Q: What does r2SCAN ΔSCF on r2SCAN+rVV10 geometries give for a surface Ni atom (bonded to 6 Al and 4 Ni, and to O of the adsorbate; 0.2 Å below the adsorbate-free surface's top heavy atom) beside reacted CO2 (split into O (on Al and Ni) and CO (on Ni)) on NiAl(110) (clean surface) (coverage 1.08 per nm²) (remark: its lab check passed, but had no case like this; other products may be lower)?
A: The core-level Ni 2p3/2 binding energy (from the Fermi level, calibrated to one measured line) is 852.49 eV, the core-level Ni 2p3/2 binding-energy shift (relative to the substrate's own line) is -0.38 eV, the initial-state part of the Ni 2p3/2 shift (relative to the substrate's own line) is -0.08 eV and the final-state (screening) part of the Ni 2p3/2 shift (relative to the substrate's own line) is -0.30 eV.

Q: What does PBEsol ΔSCF on r2SCAN+rVV10 geometries give for a surface Ni atom (bonded to 4 Si, and to Mg of the adsorbate; level with the adsorbate-free surface's top heavy atom) beside intact adsorbed MgCp2 on pristine (010) facet of Pnma NiSi (smallest lattice constant b) (coverage 0.89 per nm²) (remark: its lab check passed, but had no case like this; the thin slab distorts; the surface is metastable, as it has a lower form; partly dissociated, with a bond stretched by over 18%; its calibration, in a metal, may not carry over; at best metastable, as a reacted form is lower)?
A: The core-level Ni 2p3/2 binding energy (from the Fermi level, calibrated to one measured line) is 853.00 eV.